Task: estimate the r2SCAN result for Tb₅GeTe₅ [C2/m] (remark: 4f moments left out).
Answer: magnetic moment per atom 0.00 μB/atom

Q: What does r2SCAN give for U₃Co₄Ge₇ [I4/mmm]?
A: The magnetic moment per atom is 0.11 μB/atom.

Task: estimate the r2SCAN+rVV10 result for Hg2CdSe2S [Cm].
Answer: magnetic moment per atom 0.00 μB/atom

Q: What does r2SCAN+rVV10 give for AlSiP₃ [Pnma]?
A: The magnetic moment per atom is 0.00 μB/atom.

Task: estimate the r2SCAN+U result for ZnMnGeO4 [Pnma].
Answer: magnetic moment per atom 0.00 μB/atom

Task: estimate the r2SCAN+rVV10 result for ZnIn₂GeN₄ [Pmn2₁].
Answer: magnetic moment per atom 0.00 μB/atom

Task: estimate the r2SCAN result for Li₃IrO₄ [Cmmm].
Answer: magnetic moment per atom 0.00 μB/atom

Task: estimate the r2SCAN result for ordered Hf₀.₂₅Zr₀.₇₅N [P-3m1].
Answer: magnetic moment per atom 0.00 μB/atom

Task: estimate the HSEsol result for ordered Mg₀.₀₆₂₅Hg₀.₉₃₇₅BeTe₂ [I-4].
Answer: magnetic moment per atom 0.00 μB/atom

Task: estimate the r2SCAN result for Sr4Hg3Sb [I4/mmm].
Answer: magnetic moment per atom 0.00 μB/atom

Q: What does r2SCAN+U give for ZnCo7B16O32 [C2]?
A: The magnetic moment per atom is 0.05 μB/atom.

Q: What does r2SCAN give for DyTaN₂ [Pnma] (remark: 4f moments left out)?
A: The magnetic moment per atom is 0.00 μB/atom.

Q: What does r2SCAN give for ZnInGeAs3 [I-42d]?
A: The magnetic moment per atom is 0.00 μB/atom.

Task: estimate the r2SCAN0 result for Ba₇Sr₈MnO₁₆ [C2/m] (remark: the magnetic order is undecided).
Answer: magnetic moment per atom 0.00 μB/atom

Task: estimate the r2SCAN result for Sc₂Mg₅In [Amm2].
Answer: magnetic moment per atom 0.00 μB/atom

Q: What does r2SCANh give for Ba₃MoO₆ [P2₁/c]?
A: The magnetic moment per atom is 0.00 μB/atom.